Relaxed structures from a DFT study of In on Hf's site next to Sn on Hf's site in HfO2 (P21/c)

They can include metastable forms, forms that only their symmetry keeps from distorting, and reference structures, such as a clean host or a free molecule. Many lattices were held, and may come from another functional. Learned potentials proposed many of the starting structures, and made any amorphous part.

A supercell with the defect (46 Hf, 1 In, 96 O and 1 Sn atoms, charge -1), relaxed in r2SCAN:
144
Lattice="-4.2489 10.3633 -5.2169 4.2489 10.3633 5.2169 11.0918 -5.1816 -5.2374" pbc="T T T"
In 7.748 5.349 -8.912
O 6.101 6.537 -7.917
O 6.584 3.825 -7.684
O 6.67 9.023 -7.737
O 8.479 0.875 -7.041
O 3.317 6.052 -7.045
O 8.514 6.07 -6.958
O 8.478 11.231 -7.037
Sn 5.061 5.018 -6.819
Hf 5.09 10.13 -6.758
Hf 7.291 2.378 -6.305
Hf 7.31 7.537 -6.322
Hf 2.18 7.56 -6.31
O 9.002 -1.703 -6.042
O 9.025 3.447 -6.031
O 3.942 3.487 -6.024
O -1.205 8.643 -6.031
O 3.91 8.629 -6.034
O 9.02 8.652 -6.031
O 10.786 -3.875 -5.417
O 10.852 1.263 -5.351
O 5.736 1.243 -5.338
O 0.625 6.427 -5.341
O 5.729 6.381 -5.341
O 10.854 6.445 -5.337
O 0.62 11.613 -5.332
O 5.728 11.608 -5.346
O 10.841 11.613 -5.349
O 1.114 9.105 -5.111
O 6.215 9.092 -5.117
O 6.275 3.873 -5.048
O 8.06 1.701 -4.416
O 2.931 6.903 -4.417
O 8.016 6.928 -4.394
O -2.186 12.132 -4.438
O 2.933 12.08 -4.414
O 8.04 12.078 -4.435
Hf 9.778 -2.395 -4.157
Hf 9.77 2.801 -4.15
Hf 9.755 13.173 -4.152
Hf 4.675 2.822 -4.133
Hf -0.453 7.985 -4.129
Hf 4.651 7.982 -4.139
Hf 9.759 7.988 -4.146
Hf -0.484 13.158 -4.135
Hf 4.649 13.164 -4.143
Hf 6.877 0.208 -3.703
Hf 11.986 0.213 -3.717
Hf 1.76 5.392 -3.699
Hf 6.871 5.38 -3.705
Hf 11.982 5.402 -3.715
Hf 1.752 10.573 -3.692
Hf 6.868 10.574 -3.713
Hf 11.983 10.585 -3.715
Hf 6.84 15.767 -3.732
O 8.551 14.672 -3.462
O 8.589 -0.886 -3.424
O 3.479 4.312 -3.414
O 8.601 4.314 -3.428
O -1.555 9.462 -3.382
O 3.486 9.494 -3.425
O 8.59 9.5 -3.43
O 3.474 14.675 -3.43
O 5.311 1.336 -2.726
O 10.413 1.326 -2.738
O 0.191 6.514 -2.722
O 5.303 6.519 -2.729
O 10.403 6.514 -2.737
O 0.199 11.7 -2.715
O 5.31 11.7 -2.736
O 10.414 11.691 -2.743
O 5.286 16.885 -2.738
O 5.785 -1.334 -2.505
O 10.905 3.842 -2.516
O 0.674 3.85 -2.503
O 5.788 3.851 -2.481
O 0.727 9.026 -2.487
O 5.796 9.03 -2.506
O 10.898 9.027 -2.514
O 0.677 14.215 -2.489
O 5.782 14.213 -2.513
O 2.51 0.879 -1.826
O 7.616 0.856 -1.805
O 7.609 6.036 -1.797
O 2.506 6.057 -1.808
O 12.715 6.052 -1.827
O 2.515 11.24 -1.807
O 7.623 11.242 -1.823
O 2.5 16.416 -1.809
Hf 4.216 -0.215 -1.527
Hf -0.897 4.967 -1.522
Hf 4.221 4.963 -1.518
Hf 9.332 4.96 -1.54
Hf -0.89 10.14 -1.514
Hf 9.338 10.15 -1.538
Hf 4.231 10.153 -1.53
Hf -0.892 15.327 -1.517
Hf 4.217 15.331 -1.531
Hf 1.318 2.365 -1.082
Hf 6.435 2.367 -1.089
Hf 11.548 2.368 -1.109
Hf 1.333 7.558 -1.088
Hf 6.437 7.552 -1.098
Hf 11.549 7.559 -1.103
Hf 1.323 12.739 -1.087
Hf 6.465 12.759 -1.103
Hf 1.315 17.932 -1.087
O 8.158 3.448 -0.823
O 3.044 3.471 -0.815
O 13.25 3.463 -0.835
O 3.057 8.645 -0.81
O 8.155 8.643 -0.824
O 3.045 13.828 -0.812
O 4.867 6.44 -0.114
O 9.967 6.438 -0.133
O 4.887 11.631 -0.134
O 0.236 3.941 0.106
O 5.358 3.922 0.114
O 10.46 3.921 0.091
O 0.25 9.107 0.116
O 5.365 9.113 0.102
O 10.467 9.102 0.1
O 0.247 14.286 0.118
O 5.365 14.287 0.103
O 0.205 19.441 0.079
O 2.074 6.908 0.809
O 7.176 6.907 0.8
O 12.279 6.907 0.785
O 2.079 12.081 0.802
O 7.201 12.093 0.777
O 2.07 17.262 0.797
Hf 3.793 7.998 1.086
Hf 8.895 7.994 1.074
Hf 3.795 13.173 1.08
Hf 5.998 5.396 1.52
Hf 6.013 10.594 1.502
O 2.621 4.329 1.801
O 2.61 9.497 1.796
O 7.729 9.501 1.788
O 2.61 14.672 1.8
O 4.435 6.524 2.497
O 4.443 11.693 2.467
O 4.933 9.038 2.706
Hf 3.355 10.154 3.698
